SiSe<sub>2</sub> [P2<sub>1</sub>/c, #14] by DFT-LDA (remark: doubtful: it includes the strain energy of another functional's geometry) => E<sub>form</sub> -0.37 eV atom⁻¹; vs expt.: SiSe2 (phase not stated): formation enthalpy = -177.6 kJ/mol, or -0.6136 eV/atom (single crystal, 298.15 K, fluorine combustion calorimetry)
VPd<sub>2</sub>Au [P4/mmm, #123] by vdW-DF3-opt1 => average DOS within approximately ±0.2 eV of the Fermi level 0.857 states/eV per atom, mean Fermi velocity ⟨v<sub>F</sub>⟩ 4.193 10⁵ m/s